{"formula": "Pd₃Au₂Ga₂", "sg": "C2/m", "case": "-3% uniaxial strain along [001]", "xc": "DFT-r2SCAN", "remark": "doubtful: the cells may differ in a second way, such as a distortion that only some of them made, so their differences needn't come from the stated change", "mean atomic volume [Å³/atom]": 16.0}
{"formula": "27H-SiC", "sg": "P3m1", "case": "+0.5% uniaxial strain along [11-20]", "xc": "DFT-PBEsol", "computed band gap [eV]": 1.80, "experiment": "unstrained SiC (4H, P63mc): band gap 3.23 eV (approximate)"}
{"formula": "Ta4Rh", "sg": "I4/m", "case": "+3% biaxial strain in the (001) plane, other dimensions held", "xc": "BEEF-vdW", "D(E) averaged from about 0.2 eV below to about 0.2 eV above EF [states/eV per atom]": 0.838}
{"formula": "Ti₂Mn₂Ir₂GaAl", "sg": "P4̄m2", "xc": "DFT-PBEsol", "softest optical mode frequency at q = 0 (negative if unstable) [cm-1]": 112.5}
{"formula": "TlNa2Bi", "sg": "Pmmn", "xc": "PET-MAD-S 1.6 (machine-learned potential)", "remark": "without LO-TO splitting", "top zone-centre optical mode [cm-1]": 163}
{"formula": "CsPbBr3", "sg": "Cmcm", "case": "+2% uniaxial strain along [100]", "xc": "PET-OMat-S (machine-learned potential)", "energy difference ΔE with respect to the unstrained lattice [meV/atom]": 1.071, "uniaxial stress (tension positive) [GPa]": 0.416}
{"formula": "Rb₃CoH₆", "sg": "Fm3̄m", "xc": "DFT-r2SCAN", "mean atomic volume [Å³/atom]": 15.3}
{"formula": "Au₂InBi₂", "sg": "P2₁/m", "case": "+0.8% biaxial strain in the (100) plane", "xc": "DFT-PBEsol", "mean atomic volume [Å³/atom]": 25.8}
{"formula": "Mn4Rh4CoIr3Si4", "sg": "P-43m", "xc": "SCAN+rVV10", "magnetization M [μB per atom]": 1.25}
{"formula": "ScTi₃Bi₂P₂", "sg": "P3m1", "case": "P3m1 order with 24% unlike pairs", "xc": "DFT-HSE06", "remark": "doubtful: a label or description may not fit the structure that was computed", "D(E) averaged from about 0.4 eV below to about 0.4 eV above EF [states/eV per atom]": 0.489}
{"formula": "C₂H₈BrNOGe", "sg": "P1̄", "case": "at 4.5 GPa", "xc": "HSE06+D3", "computed band gap [eV]": 4.88}
{"formula": "CoAu₃", "sg": "Pm3̄m", "xc": "r2SCAN+rVV10", "remark": "not the ground state; doubtful", "spin polarization near EF [%]": -19.85}
{"formula": "AuAg₆", "sg": "R3̄m", "case": "at 5 GPa", "xc": "OFR2", "computed band gap [eV]": 0.00}
{"formula": "MoS2", "sg": "Pa-3", "case": "at 2 GPa", "xc": "r2SCAN+rVV10+SOC", "D(E) averaged from about 0.4 eV below to about 0.4 eV above EF [states/eV per atom]": 0.153, "max. atomic spin moment ms [μ_B]": 2.069, "magnitude of the largest atomic orbital magnetic moment [μ_B]": 0.028, "H − H(1T) [meV/atom]": 172.6}
{"formula": "Ta₂Mo₅", "sg": "C2/m", "xc": "DFT-HSE06", "D(E) averaged from about 0.2 eV below to about 0.2 eV above EF [states/eV per atom]": 0.404}
{"formula": "Rb₃NaAu₂Sb₂", "sg": "Pm", "xc": "SevenNet-0 (machine-learned potential)", "remark": "doubtful: it relaxed to a cell whose proportions differ from the given one's by over 8%", "enthalpy of formation [eV atom⁻¹]": -0.50}